{"formula": "Mg1 Mn2 O8 P2", "sg": "P-1", "xc": "r²SCAN+U", "me* [m₀]": 0.52}
{"formula": "(NH4)2Nd2(CO3)(C2O4)3·2H2O", "sg": "P-1", "xc": "r²SCAN+rVV10", "me* [m₀]": 11.00}
{"formula": "Ga2TiO5", "sg": "C2/c", "xc": "r2SCAN meta-GGA", "me* [m₀]": 1.50}
{"formula": "Mo1 S1 Se3 W1", "sg": "P3m1", "xc": "r²SCAN+rVV10", "me* [m₀]": 0.43}
{"formula": "C5H8N4O3", "sg": "P2_1", "xc": "r²SCAN+rVV10", "me* [m₀]": 3.60}
{"formula": "Al1 Au1 Cr4 S8", "sg": "F-43m", "xc": "r2SCAN meta-GGA", "me* [m₀]": 0.93}
{"formula": "Ca3 Fe7 O24 Si6", "sg": "P1", "xc": "r²SCAN+U", "me* [m₀]": 21.00}
{"formula": "Co1 I1 O6 Rh1", "sg": "P-31c", "xc": "r2SCAN meta-GGA", "me* [m₀]": 0.78}
{"formula": "LiLuIn2F6", "sg": "Fm-3m", "xc": "r2SCAN meta-GGA", "me* [m₀]": 0.45}
{"formula": "F8 Na2 Ni1 Pd1", "sg": "Cmmm", "xc": "r²SCAN+U", "me* [m₀]": 7.80}
{"formula": "Mn1 O5 P1 Zn1", "sg": "C2/c", "xc": "r²SCAN+U", "me* [m₀]": 1.20}
{"formula": "Cs2ZrAs2O6", "sg": "P-3m1", "xc": "r2SCAN meta-GGA", "me* [m₀]": 1.30}
{"formula": "Ge1 Na2 Np1 Te4", "sg": "P2/m", "xc": "r²SCAN+rVV10", "me* [m₀]": 8.60}
{"formula": "Mg1 Se4 Sn1 Zn1", "sg": "I-4", "xc": "r²SCAN+rVV10", "me* [m₀]": 0.23}
{"formula": "Br3 H4 Mn1 N1", "sg": "P6_3", "xc": "r²SCAN+U+rVV10", "me* [m₀]": 0.92}
{"formula": "C3H7NO2S", "sg": "P21/c", "xc": "r²SCAN+rVV10", "me* [m₀]": 3.60}
{"formula": "C20H10O4", "sg": "P-1", "xc": "r²SCAN+rVV10", "me* [m₀]": 6.10}
{"formula": "Br2 Cl2 Zr1", "sg": "P2/c", "xc": "r²SCAN+rVV10", "me* [m₀]": 4.20}
{"formula": "F8 Na5 Tl1", "sg": "I-4", "xc": "r2SCAN meta-GGA", "me* [m₀]": 0.83}
{"formula": "Br1 Ce2 La1 O4", "sg": "P2/m", "xc": "r²SCAN+U", "me* [m₀]": 0.55}
{"formula": "Ba6 F26 Zn7", "sg": "C2/m", "xc": "r2SCAN meta-GGA", "me* [m₀]": 0.55}
{"formula": "NaBrO2·3H2O", "sg": "P-1", "xc": "r²SCAN+rVV10", "me* [m₀]": 1.50}
{"formula": "Ce2 N6 Pu1 Ta1", "sg": "P2_1/c", "xc": "r2SCAN meta-GGA", "me* [m₀]": 11.00}
{"formula": "C15H15N3OS", "sg": "P-1", "xc": "r²SCAN+rVV10", "me* [m₀]": 3.30}
{"formula": "C16H10Se4", "sg": "P21/c", "xc": "r²SCAN+rVV10", "me* [m₀]": 2.50}
{"formula": "Br8 K1 Sc1 Sn2", "sg": "P2/m", "xc": "r²SCAN+rVV10", "me* [m₀]": 1.00}
{"formula": "C5H3NO3S", "sg": "Pna2_1", "xc": "r²SCAN+rVV10", "me* [m₀]": 9.60}
{"formula": "K2 O8 P2 Zr1", "sg": "P-3", "xc": "r2SCAN meta-GGA", "me* [m₀]": 7.10}
{"formula": "Ac1 O6 Tm1 W1", "sg": "P312", "xc": "r2SCAN meta-GGA", "me* [m₀]": 2.40}
{"formula": "Ga2CrSbO8", "sg": "Cmmm", "xc": "r²SCAN+U", "me* [m₀]": 3.60}
{"formula": "Al1 Br4 Rb1", "sg": "Pnma", "xc": "r²SCAN+rVV10", "me* [m₀]": 0.38}
{"formula": "Cl6 Cs1 Hg1 V1", "sg": "C2", "xc": "r²SCAN+U+rVV10", "me* [m₀]": 17.00}